DFT results

We ran DFT-r2SCAN on an O atom (bonded to 1 In, 1 Ga and 1 Zn; 2.75 Å from the defect) at an O vacancy holding one H (charge -1; as H on metal; the missing O was bonded to 1 In, 1 Ga and 1 Zn; nearest metals Ga at 1.8 Å, Zn at 2.1 Å, In at 2.3 Å, Zn at 2.9 Å and Zn at 3.2 Å) in amorphous InGaZnO4 of low density (5.24 g/cm³) (remark: not checked against measurements; a learned potential made the glass; it may ionize in a larger cell; metals trap two of the electrons, and in HSE06 such forms are almost never as stable as charge +1; without the cell's charged background, about 0.2 eV higher per unit of positive charge; with the core hole its sign may differ) and found that its O 1s binding energy shift in the initial-state approximation, relative to the O mean in the pristine film is -0.27 eV and its O 1s binding energy shift in the initial-state approximation, relative to the same atom without the defect is 0.14 eV.